Q: What does DFT (PBEsol) give for H substituting for O (4-fold site) in InVO4-V (substituted fraction x = 1/32)?
A: The substitution energy is 2.9 eV.

Task: estimate the PET-OMat-S (machine-learned potential) result for Ti substituting for Sc in ScRhGe [No. 62] (substituted fraction x = 1/8).
Answer: substitution energy 0.7 eV

Task: estimate the SevenNet-l3i5 (machine-learned potential) result for Ti substituting for In in MgInAlTe4 [No. 82] (substituted fraction x = 1/5).
Answer: substitution energy -0.3 eV

Task: estimate the r2SCAN meta-GGA result for Sr substituting for Ba (site 1 of 2) in Ba3W2O9 [R-3m] (1 in 12).
Answer: substitution energy -0.1 eV